Task: estimate the r²SCAN+rVV10 result for face-centered cubic Pt(111) on rhombohedral BaTiF$_6$(11-20).
Answer: shortest distance across 2.56 Å and interface dipole 0.374 eV

Task: estimate the r²SCAN+rVV10 result for Rh(111) on La2SiO5(100) (X1 oxyorthosilicate structure).
Answer: spacing 2.29 Å